compound & space group & system & method & result \\
\hline
intermetallic NbMnCoGa & F-43m, #216 & neutral vacancy on the cobalt sublattice (V_Co), 32-atom simulation cell, with respect to the elemental phases & SevenNet-l3i5 (machine-learned potential) & defect formation enthalpy ΔH_f 0.7 eV \\
TaV₂Ir₃Rh₃Co₃ & P-1, #2 & - & SevenNet-l3i5 (machine-learned potential) & K_0 249 GPa \\